Simulation summary

Q: What does r2SCAN+rVV10 give for the band of the bend of CH bonded to two C and Ru (mixed with the C-C stretch of CH bonded to two C and Ru; the 4th highest in wavenumber of 8 such; 2 modes per cell) at the reacting site after the step Ru(chd)(CO)3 → Ru(chd)(CO)2* + CO (chd = 1,3-cyclohexadiene) on α-cristobalite SiO2(101) with 4.9 single silanols per nm² (1.6 nm² cell) (remark: not checked against measurements; the product may have lower forms)?
A: The integrated IR absorption intensity per cell, polarised along the surface normal is 0.2 km/mol.